Crystal	System	Method	Remark	Thermochemical reaction threshold ΔE(0 K) [eV]
loss of neutral H2O on electron ionization of gas-phase In(OH2) to leave In⁺ and 2 free electrons	-	r2SCAN-D4//ωB97X-D3(BJ)	not checked against measurements	6.07
the gas-phase dissociative ionization e⁻ + MoCp2Br → MoCp2⁺ + Br + 2 e⁻	-	ωB97M-V//ωB97X-D3(BJ)	not checked against measurements	8.74
gas-phase ion-pair formation e⁻ + Hf(NMe2)3(OiPr) → Hf(NMe2)2(OiPr)⁺ + NMe2⁻ + e⁻	-	r2SCAN-D4//ωB97X-D3(BJ)	not checked against measurements	8.82
the gas-phase ion-pair formation e⁻ + C5Me5H → C10H15⁺ (SMILES [CH2]C1=C(C)C(C)C(C)=C1C) + H⁻ + e⁻	parent molecule: pentamethylcyclopentadiene	PBE0-D3(BJ)//ωB97X-D3(BJ)	not checked against measurements	9.58